First-principles data

* HfTaNbWSi2 (Amm2, no. 38): DFT (PBEsol) V/N 16.0 Å3/atom
* CdAg3 (Pm-3m, no. 221): PET-OMAD-S (machine-learned potential) V/N 17.3 Å3/atom